Simulation summary

Q: What does harmonic transition-state theory on r²SCAN+rVV10//rev-vdW-DF2 give for the bond scission of adsorbed Al(CH₃)I that gives AlI* and CH₃* on the Al-terminated (110) surface of Al₃Ti (remark: the same calculation in rev-vdW-DF2 missed its lab check on barriers)?
A: The log10 of the forward rate coefficient in s⁻¹ at 200 °C is 7.4, the log10 of the forward rate coefficient in s⁻¹ at 300 °C is 8.3, the log10 of the forward rate coefficient in s⁻¹ at 400 °C is 8.9 and the log10 of the reverse rate constant in s⁻¹ at 300 °C, per site at unit coverages is 12.6.

Q: What does transition-state theory on rev-vdW-DF2//r²SCAN+rVV10 give for the reaction Ru(C6H6)(chd) → Ru(chd)* + C6H6* (Ru(C6H6)(chd) = (benzene)(1,3-cyclohexadiene)ruthenium) on bare cobalt(0001) (in-plane cell area 0.84 nm², pressure of the gas 10 Pa) (remark: this method missed its lab check on sticking probabilities; a higher saddle may lie on the way; crowded by its periodic images; the adsorbed molecule has a nearly broken bond; the product can fall back, so it assumes a further step that takes 1 s; the saddle may be that of another motion)?
A: The log10 of the net rate per site in s⁻¹ at 150 °C, ignoring competing reactions is 4.1, the log10 of the net rate per site in s⁻¹ at 250 °C, ignoring competing reactions is 3.8, the log10 of the net rate per site in s⁻¹ at 350 °C, ignoring competing reactions is 3.4 and the log10 of the net rate per site in s⁻¹ at 450 °C, ignoring competing reactions is 2.8.